{"formula": "B2CoFe", "sg": "P2_1/m", "case": "P21/m ordered phase, 40% dissimilar pairs", "xc": "HSE06 hybrid DFT", "net moment [μB/atom]": 0.7}
{"formula": "C4Fe4U", "sg": "I4/m", "xc": "r2SCAN meta-GGA", "net moment [μB/atom]": 0.6}